Computed values

* monoclinic BaCO3 in P21/m, Ge substituting for C, 1 in 8: r²SCAN computed widest gap near the Fermi level 3.322 eV, computed gap between filled and empty levels 3.322 eV
* La6RuIr2Rh in R3, neutral native Rh interstitial (Rh_i), 30-atom cell: r2SCAN+D3(BJ)-ATM density of states within about 0.4 eV of the Fermi level 0.494 states/eV per atom
* La3Rh2Pt7 in C2/m: optB88-vdW density of states within about 0.4 eV of the Fermi level 0.761 states/eV per atom
* Co2Cu5 (100) surface in Immm, 4.9 Å film: LDA largest spin moment on one atom 1.710 μB
* Sc5Cu4Al (101) surface in P4/mmm, 12.6 Å film: HSE06 computed band gap 0.0 eV
* A15 V3Pd in Pm-3n, Ag substituting for Pd, 1 in 8: r2SCAN+SOC (remark: doubtful: it includes the strain energy of another functional's geometry) substitution energy 1.7 eV
* Sr4S3 in R-3m: PBEsol lowest optical phonon at the zone centre (negative if imaginary) 49.72 cm⁻¹
* ordered Mg0.5Cd0.25Zn0.25Te (11-20) surface in R3m, 4.5 Å film: r²SCAN electron affinity 3.0 eV
* Y3Zn2Ga in P4/mmm: PBEsol computed band gap 0.0 eV
* Si8C5Ge3 in Cm, P-for-Ge substitution (PGe) (site 1 of 3), 1 in 6: rev-vdW-DF2 (remark: doubtful: it includes the strain energy of another functional's geometry) substitution energy -0.7 eV
* Ga5N2P3 in Imm2: MACE-MPA-0 (machine-learned potential) bulk modulus 80 GPa
* ZrTa3C4 in I4/mmm, neutral C vacancy (VC) (next to 5 Ta and 1 Zr), 40-atom cell: OFR2 density of states within about 0.4 eV of the Fermi level 0.304 states/eV per atom
* Zn2HfO4 in C2/m: HISS computed widest gap near the Fermi level 5.509 eV, computed gap between filled and empty levels 5.509 eV
* BiIn3S6 (010) surface in P21/m, 5.8 Å film: HSE06 computed smallest direct gap 1.538 eV
* Sc3Te4 in P-1, I substituting for Te (4-fold site), 1 in 20: GAM (remark: doubtful: it includes the strain energy of another functional's geometry) substitution energy 0.1 eV
* Ir4Ni5 (110) surface in I4/mmm, 11.0 Å film: PBEsol density of states within about 0.2 eV of the Fermi level 1.679 states/eV per atom
* PdRhSe3 in R-3: HSE06 (remark: doubtful: it includes the strain energy of another functional's geometry) energy of formation -0.4 eV/atom
* KCl3 in P-1, (001) surface, 22.8 Å film: PBEsol+D3(BJ) ionization energy 7.0 eV
* Ba2SH2 in P-3m1: PBEsol elastic constant C13 25.71 GPa, elastic constant C33 62.53 GPa, elastic constant C44 21.53 GPa, Poisson's ratio (Hill average) 0.272, longitudinal speed of sound in a polycrystal 3.922 km/s, transverse speed of sound in a polycrystal 2.195 km/s
* BeGaAlSe4 in I-4, Pb-for-Al substitution (PbAl), 1 in 8: PBEsol (remark: doubtful: the moment doesn't fit the electron count, so bands are partly filled on this k-mesh) net spin moment of the cell 0.750 μB, largest spin moment on one atom 0.083 μB
* Mg5VO6 (010) surface in C2/m, 4.5 Å film: mBEEF largest spin moment on one atom 1.871 μB
* Zr2Ni3Sn2 in R3m: PET-OMat-S (machine-learned potential) energy of formation -0.6 eV/atom
* Ca2Mn3ReO16 in Cm: GAM (remark: doubtful) hole mass (harmonic mean over directions) 4.510 m_e
* IrCo5Al6 in Cmmm: r²SCAN lattice constant a 4.042 Å, lattice constant b 12.13 Å, lattice constant c 5.719 Å, density 7.687 g/cm³, mean distance to the nearest neighbour 2.442 Å, shortest distance between two atoms 2.429 Å
* PuCo2Si2 in Fmmm, neutral Co-on-Pu antisite, 30-atom cell: rVV10 density of states within about 0.4 eV of the Fermi level 1.260 states/eV per atom, spin polarisation near the Fermi level 16.18 %, net spin moment of the cell 4.72 μB, largest spin moment on one atom 4.637 μB
* HfTiTe4 in P2/m, sheet, 3 layers: optB86b-vdW density of states within about 0.2 eV of the Fermi level 0.341 states/eV per atom
* Y2GeCl2, 2D slab: LDA computed gap between filled and empty levels 0.117 eV
* ordered AlP0.5Sb0.5 in I-42d, Sn-for-Sb substitution (SnSb), 1 in 16: HLE17 computed widest gap near the Fermi level 1.553 eV, computed gap between filled and empty levels 0.310 eV
* CrNi5Cu2 in I4/mmm, Co substituting for Cr, 1 in 4: PBEsol (remark: doubtful) density of states within about 0.4 eV of the Fermi level 1.218 states/eV per atom, spin polarisation near the Fermi level -6.58 %, net spin moment of the cell 5.494 μB, largest spin moment on one atom 1.750 μB
* HfPtSi2 (010) surface in Pmn21, 5.7 Å film: r2SCAN+rVV10 (remark: doubtful: it includes the strain energy of another functional's geometry) surface energy 1.7 J/m2
* Pb4S2SeTe in Pmm2, I substituting for Te, 1 in 4: PET-OMat-S (machine-learned potential) substitution energy -0.1 eV
* Gd3CuSnS7 in P63, neutral S vacancy (VS) (site 1 of 3), 24-atom cell: PBEsol computed widest gap near the Fermi level 1.090 eV, computed gap between filled and empty levels 1.090 eV